{"formula": "O vacancy with 2 added F near the a-SiO2/a-InGaZnO4 interface (model 2)", "case": "2.3 Å into the a-InGaZnO4 from interface 1", "xc": "DFT (r2SCAN)", "remark": "one site in one model; the defect moves or rebonds away from this site; an unsure charge correction; a lower structure may be missing; not checked against measurements", "passivation reaction energy (negative if exothermic) exchanging atoms with F2 molecules (Fermi level at mid-gap of amorphous InGaZnO4) [eV]": -5.56, "passivation reaction energy (negative if exothermic) from 2 HF, releasing H2 (Fermi level at mid-gap of amorphous InGaZnO4) [eV]": 0.08}
{"formula": "V_O–F complex near the a-Al2O3/a-InGaZnO4 interface", "case": "1.6 Å into the a-InGaZnO4 from interface 2", "xc": "HISS", "remark": "one site in one model; includes a wider rearrangement of the stack; a lower structure may be missing; not checked against measurements", "passivation reaction energy (negative if exothermic) exchanging atoms with F2 molecules (Fermi level at mid-gap of amorphous InGaZnO4) [eV]": -3.03, "passivation reaction energy (negative if exothermic) from HF, releasing 1/2 H2 (Fermi level at mid-gap of amorphous InGaZnO4) [eV]": 0.01}
{"formula": "V_O–F complex near the a-HfO2/a-InGaZn4O7 interface", "case": "1.0 Å into the a-HfO2 from interface 1", "xc": "hybrid DFT (HSE06)", "remark": "one site in one model; the defect moves or rebonds away from this site; a lower structure may be missing; not checked against measurements", "passivation reaction energy (negative if exothermic) exchanging atoms with F2 molecules (Fermi level at mid-gap of amorphous InGaZn4O7) [eV]": -2.17, "passivation reaction energy (negative if exothermic) from HF, releasing 1/2 H2 (Fermi level at mid-gap of amorphous InGaZn4O7) [eV]": 0.73}